{"compound": "metathesis reaction Nb(CH3O)5 + AlCl3 → Nb(CH3O)4Cl + Al(CH3O)Cl2 in the gas phase", "method": "ωB97X-D3(BJ)", "Nb-Cl distance (new bond in the first product) [Å]": 2.39, "Nb-Cl Mayer bond order (new bond in the first product)": 0.84, "Hirshfeld charge on the Nb in the first product [e]": 0.94, "Al-O distance (new bond in the second product) [Å]": 1.67, "Al-O Mayer bond order (new bond in the second product)": 1.25, "Hirshfeld charge on the Al in the second product [e]": 0.60}
{"compound": "the gas-phase protolysis Nb(NH2)2Cl3 + NH3 → Nb(NH2)3Cl2 + HCl", "method": "ωB97X-D3(BJ)", "Nb-Cl distance (reacting bond in the first reactant) [Å]": 2.34, "Nb-Cl Mayer bond order (reacting bond in the first reactant)": 1.02, "Hirshfeld charge on the Nb in the first reactant [e]": 0.81, "H-N distance (reacting bond in the second reactant) [Å]": 1.01, "H-N Mayer bond order (reacting bond in the second reactant)": 1.00}
{"compound": "first-order saddle point on the gas-phase protolysis pathway from Nb(CH3)3Cl2 + N2H4 to Nb(NH2NH)(CH3)3Cl + HCl", "system": "S = 0 pathway", "method": "ωB97X-D3(BJ)", "Nb-Cl distance (breaking bond) [Å]": 3.74, "Nb-Cl Mayer bond order (breaking bond)": 0.09, "H-N distance (breaking bond) [Å]": 1.35, "H-N Mayer bond order (breaking bond)": 0.32, "Nb-N distance (forming bond) [Å]": 2.08, "Nb-N Mayer bond order (forming bond)": 1.25}